Calculated properties

At the PBEsol ΔSCF on r2SCAN+rVV10 geometries level, a C atom (bonded to 2 H and C, and to 3 Mo of the surface) of intact adsorbed (2,4-dimethylpentadienyl)(ethylcyclopentadienyl)ruthenium on adsorbate-free Mo(110) (coverage 0.89 per nm²) (remark: its lab check passed, but had no case like this; partly dissociated, with a bond stretched by over 18%) shows a C 1s core-level binding energy relative to E$_{F}$ (calibrated against one experimental peak) of 284.51 eV. At the PBEsol ΔSCF on r2SCAN+rVV10 geometries level, a C atom (in a molecule with no bond to the surface; bonded to H and 2 N) of intact adsorbed imidazole on α-cristobalite SiO2(101) with 4.9 single silanols per nm² (coverage 0.61 per nm²) (remark: its lab check passed, but had no case like this) shows a binding energy E$_{b}$ of the carbon 1s level with respect to the vacuum level of the surface without adsorbates (calibrated to one measured line) of 291.81 eV. According to PBEsol ΔSCF on r2SCAN+rVV10 geometries, a C atom (in C2H6In; bonded to 3 H and In; one of 2 alike) of reacted InMe3 (split into C2H6In (on Al and Ni) and CH3 (on Al and Ni)) on bare, unpassivated (110) NiAl (coverage 1.08 per nm²) (remark: its lab check passed, but had no case like this; other products may be lower) has a C 1s core-level binding energy relative to E$_{F}$ (calibrated against one experimental peak) of 283.28 eV. At the r2SCAN ΔSCF on r2SCAN+rVV10 geometries level, a C atom (bonded to 3 H and Si; C-Si 1.89 Å) of intact adsorbed SiMe3(NEt2) on (2×2)-O/Ru(0001) (0.25 ML, hcp hollow) (coverage 0.99 per nm²) (remark: its lab check passed, but had no case like this) shows a C 1s core-level binding energy relative to E$_{F}$ (calibrated against one experimental peak) of 283.59 eV. At the HSE06 ΔSCF on r2SCAN+rVV10 geometries level, a C atom (bonded to H, 2 C and Ru; one of 5 alike) of intact adsorbed (2,4-dimethylpentadienyl)(ethylcyclopentadienyl)ruthenium on hydroxylated monoclinic HfO2(-111), with 2.3 terminal OH and 2.3 bridging OH per nm² (coverage 0.76 per nm²) (remark: its lab check passed, but had no case like this) shows a binding energy E$_{b}$ of the carbon 1s level with respect to the vacuum level of the surface without adsorbates (calibrated to one measured line) of 289.97 eV. According to HSE06 ΔSCF on r2SCAN+rVV10 geometries, a C atom (bonded to O and 2 C, and to O of the surface) of intact adsorbed hexafluoroacetylacetone (enol) on bare a-InGaZnO$_{4}$ (coverage 0.86 per nm²) (remark: its lab check passed, but had no case like this; one small patch, and a learned potential made the glass; at best metastable, as a reacted form is lower; a bond of the surface opens) has a binding energy E$_{b}$ of the carbon 1s level with respect to the vacuum level of the surface without adsorbates (calibrated to one measured line) of 294.85 eV. At the r2SCAN ΔSCF on r2SCAN+rVV10 geometries level, a C atom (bonded to O and 2 C, and to Cu of the surface; C-O 1.31 Å, C-C 1.40 to 1.53 Å, C-surface Cu 2.36 Å) of intact adsorbed hexafluoroacetylacetone (enol) on bare Cu(111) (coverage 1.14 per nm²) (remark: its lab check passed, but had no case like this) shows a C 1s core-level binding energy relative to E$_{F}$ (calibrated against one experimental peak) of 285.71 eV. At the HSE06 ΔSCF on r2SCAN+rVV10 geometries level, a C atom (in CHF2; bonded to H and 2 F, and to Si of the surface) of reacted CF2 (turned into CHF2 (with H from the slab, on Si)) on Si(100)-(2×1):H with H–Si–Si–H dimers (coverage 0.85 per nm²) (remark: other products may be lower) shows a binding energy E$_{b}$ of the carbon 1s level with respect to the vacuum level of the surface without adsorbates (calibrated to one measured line) of 293.16 eV. At the PBEsol ΔSCF on r2SCAN+rVV10 geometries level, a C atom (in C6H6N; bonded to N and 2 C, and to Y of the surface) of the adsorbed product of the step OH* + aniline → NHPh* + H2O on OH-terminated bixbyite Y$_{2}$O$_{3}$(111) with a bridging OH density of 3.1 nm⁻² (coverage 0.52 per nm²) (remark: its lab check passed, but had no case like this; the product may have lower forms) shows a binding energy E$_{b}$ of the carbon 1s level with respect to the vacuum level of the surface without adsorbates (calibrated to one measured line) of 289.90 eV. According to HSE06 ΔSCF on r2SCAN+rVV10 geometries, a C atom (bonded to 3 H and B; one of 3 alike) of gaseous trimethylborane (BMe3) (isolated molecule) has a C 1s BE (vs. E$_{vac}$, one-point calibration to experiment) of 289.91 eV and a ΔBE(C 1s) vs. gas-phase CH$_{4}$ (reference C bonded to 4 H) of -0.93 eV. At the r2SCAN ΔSCF on r2SCAN+rVV10 geometries level, a C atom (in C3H9Si; bonded to 3 H and Si; one of 3 alike) of the adsorbed product of the step O-H* + SiMe3(NMe2) → O-SiMe3* + HNMe2 on hydroxylated monoclinic ZrO$_{2}$(-111) surface (4.5 bridging OH/nm²) (coverage 0.75 per nm²) (remark: its lab check passed, but had no case like this; the product may have lower forms) shows a binding energy E$_{b}$ of the carbon 1s level with respect to the vacuum level of the surface without adsorbates (calibrated to one measured line) of 288.91 eV. According to PBEsol ΔSCF on r2SCAN+rVV10 geometries, a C atom (in C5H7O2; bonded to O and 2 C; one of 2 alike) of reacted acetylacetone (enol) (split into C5H7O2 (on Ga) and H (on N)) on bare, unpassivated (10-10) GaN (coverage 1.01 per nm²) (remark: its lab check passed, but had no case like this; other products may be lower; less sure, as electrons probably drifted into a level that the hole pulls down) has a binding energy E$_{b}$ of the carbon 1s level with respect to the vacuum level of the surface without adsorbates (calibrated to one measured line) of 291.83 eV. At the HSE06 ΔSCF on r2SCAN+rVV10 geometries level, a C atom (in C6H6N; bonded to N and 2 C) of the adsorbed product of the step OH* + aniline → NHPh* + H2O on hydroxylated MgO(111), with 13.1 bridging OH per nm² (coverage 1.09 per nm²) (remark: the product may have lower forms) shows a binding energy E$_{b}$ of the carbon 1s level with respect to the vacuum level of the surface without adsorbates (calibrated to one measured line) of 288.52 eV. At the PBEsol ΔSCF on r2SCAN+rVV10 geometries level, a C atom (bonded to 3 H and N; one of 8 alike) of intact adsorbed Zr(NMe2)4 on bare, unpassivated (100) TiN (coverage 0.86 per nm²) (remark: its lab check passed, but had no case like this; the hole is probably overscreened in this small cell) shows a C 1s core-level binding energy relative to E$_{F}$ (calibrated against one experimental peak) of 286.45 eV. At the r2SCAN ΔSCF on r2SCAN+rVV10 geometries level, a C atom (in CH3O3S; bonded to 3 H and S) of reacted MeSO3H (split into CH3O3S (on Al) and H (on O)) on am-Al$_{2}$O$_{3}$ with a surface OH concentration of 7.2 per nm² (coverage 0.90 per nm²) (remark: its lab check passed, but had no case like this; one small patch, and a learned potential made the glass; the surface is metastable, as it has a lower form; other products may be lower) shows a binding energy E$_{b}$ of the carbon 1s level with respect to the vacuum level of the surface without adsorbates (calibrated to one measured line) of 291.39 eV. According to r2SCAN ΔSCF on r2SCAN+rVV10 geometries, a C atom (bonded to H, 2 C and Pd; C-C 1.42 Å, C-Pd 2.06 Å) of gaseous (allyl)(cyclopentadienyl)palladium (PdCp(allyl)) (isolated molecule) (remark: its lab check passed, but lacked some of these elements) has a C 1s BE (vs. E$_{vac}$, one-point calibration to experiment) of 290.73 eV, a ΔBE(C 1s) vs. gas-phase CH$_{4}$ (reference C bonded to 4 H) of -0.11 eV, an initial-state C 1s chemical shift referenced to C bonded to 4 H atoms in the free CH$_{4}$ molecule of 1.42 eV and a screening contribution to the C 1s binding energy shift with respect to C bound to 4 H atoms in gaseous CH$_{4}$ of -1.53 eV.